formula & space group & method & formation energy [eV per atom] \\
\hline
Hf$_2$FeCu$_3$Al$_2$ & No. 156 & r2SCAN+rVV10 & -0.2 \\
Tl$_3$BiTe$_4$ & No. 139 & GGA-PBEsol & -0.2 \\